Calculated properties

formula  symmetry  system  functional  remark  result
Au6In  P4/mmm  magnesium replacing indium, site fraction 1/4  PBEsol  -  substitution energy -1.18 eV
(100) ordered Cd0.6Zn0.4S0.4Te0.6 surface  Imm2  6.4 Å thin film  PET-OMAD-S (machine-learned potential)  -  surface energy 0.33 J/m2
NaAlSn2O6  R3  -  HSE06  -  volume 11.2 Å³/atom
Ta3Mo2Cr3N4  P4mm  -  r²SCAN+rVV10  -  density of states within about 0.4 eV of the Fermi level 0.305 states/eV per atom; spin polarisation near the Fermi level 5.57 %; largest spin moment on one atom 2.324 μB
Nb5Au  Cmmm  (100) surface, 4.6 Å film  vdW-DF3-opt1  -  density of states within about 0.2 eV of the Fermi level 1.176 states/eV per atom
(110) HfPdCu surface  P4/mmm  7.1 Å thin film  r²SCAN+SOC  -  density of states within about 0.2 eV of the Fermi level 0.608 states/eV per atom
(010) wolframite-type GaNbO4 surface  -  11.1 Å thin film  PBEsol  -  ionization potential 7.39 eV
wurtzite GaN  P63mc  -  r2SCAN  -  median energy of the optical transitions 8.267 eV
Rh3Pt12Cu  P4/mmm  iron replacing platinum (site 3 of 5), x_Fe = 8.33%  PBEsol+SOC  -  density of states within about 0.4 eV of the Fermi level 1.216 states/eV per atom; net spin moment of the cell 4.177 μB; largest spin moment on one atom 3.067 μB; largest orbital moment on one atom, in size 0.059 μB
Ti2RuPt5  Pbam  neutral platinum vacancy (site 3 of 3), calculated in a cell of 32 atoms  HSE12s  -  density of states within about 0.4 eV of the Fermi level 0.407 states/eV per atom
Ra2MgSb2  Ibam  -  r2SCAN  -  lattice constant a 7.631 Å; lattice constant b 14.74 Å; lattice constant c 7.216 Å
Mg2ZrRh  P4mm  neutral magnesium vacancy (12-fold site), vs. pure elements, 32 atoms/cell  HSE06  doubtful: it includes the strain energy of another functional's geometry  formation energy 1.39 eV
EuFe2P2  I4/mmm  (101) surface, 7.1 Å film  PBEsol  -  mean distance to the nearest neighbour 2.316 Å; distance between the film's outermost nuclei 6.069 Å; shortest distance between two atoms 2.129 Å
Ca3Pd2Sn3  C2/m  -  PET-OMAD-S (machine-learned potential)  -  formation energy -0.73 eV/atom
rhombohedral Ni3Se2  R32  (10-10) surface, 6.9 Å film  HSEsol  -  work function 5.23 eV
MgCd2Se3  Cc  -  vdW-DF-C09  -  computed band gap 1.25 eV